First-principles data

beta1-Cu3Al (space group Fm-3m), Ru substituting for Al, 1 in 8 by r2SCAN → lattice constant a 5.782 Å, mean dopant–neighbour distance over the 8 closest atoms 2.527 Å, relative change in volume per atom 0.007 %
GaSF (space group P3m1), sheet, 4 layers by SevenNet-l3i5+D3(BJ) (machine-learned potential) → energy of cleavage 0.58 J/m2
YScGa₆Al₄N₁₂ (space group C2) by HSE06 → E_onset (α = 10 μm⁻¹) 4.703 eV, 589 nm reflectivity 15.11 %, refractive index at a wavelength of 589 nm 2.272, extinction coefficient at 589 nm 0.000, refractive index at a wavelength of 193 nm 3.086, extinction coefficient at 193 nm 0.871
In4AlN3P2 (space group R3m), (11-20) surface, 7.3 Å film by PBEsol → conduction band minimum below the vacuum level 4.48 eV